{"formula": "a shorted capacitor of polar (Pca21) Hf0.5Zr0.5O2 (001) between Ti-ended TiN(111) electrodes", "case": "8 cation planes thick, ordered alloy, rock-salt TiN strained to fit the film, abrupt single-domain model, polarization counted from cubic fluorite, with Zr in place of all the outermost cations at its top interface, polarized toward the top interface, at the interface that the polarization points away from", "xc": "r2SCAN+rVV10", "remark": "not checked against measurements", "distance from the film's outermost cations to the electrode's first plane [Å]": 2.77, "buckling of the electrode's first plane [Å]": 0.16, "Bader charge of the nearer half of the electrode [e/nm²]": 6.05, "mean Bader charge of the film's outermost O [e]": -1.40, "greatest height of the film's O beyond its outermost cations [Å]": 1.67}